DFT results

We ran r2SCAN+rVV10 with HSE06 band edges on BiOCl(001) [P4/nmm] on a Sm₂O₂S(01-11) [P-3m1] substrate (remark: 4f levels left out) and found that its band offset VBM(BiOCl) − VBM(Sm₂O₂S) is -2.52 eV and its band offset CBM(BiOCl) − CBM(Sm₂O₂S) is -3.09 eV.

When SrO(100) [Fm-3m] on a BiVO₄(010) [Pbcn] substrate is calculated with r2SCAN+rVV10 with HSE06 band edges, the band offset VBM(SrO) − VBM(BiVO₄) is 2.43 eV and the band offset CBM(SrO) − CBM(BiVO₄) is 3.65 eV.